Computed values

Within one-shot HSE06 on r2SCAN+rVV10 orbitals and geometries, an unsupported 6-cation-layer (100) slab cleaved from ferroelectric o-ZrO2 (Pca21) (polar axis c, 1×2 cell, bare, 1 Be for Zr and 1 O vacancy per 51 Å² cell, dopants in the middle layers) (remark: not checked against measurements; the doped film is only metastable; includes a rearrangement of a face) is found to have a solution energy (taking up wurtzite BeO and giving off monoclinic ZrO2) of 2.110 eV per Be.